DFT results

GW (G0W0 from PBE) predicts that cubic Ru (Im-3m) has a calculated VBM–CBM gap of 0.00 eV. Experimentally, Ru (hexagonal, P63/mmc) has a band gap of 0 eV (a metal, no gap).